First-principles data

## Ta₄Zr₃C₇ (space group No. 8), Hf_Zr center (site 2 of 3), 1 in 9
DFT-LDA results
average DOS within approximately ±0.4 eV of the Fermi level: 0.277 states/eV per atom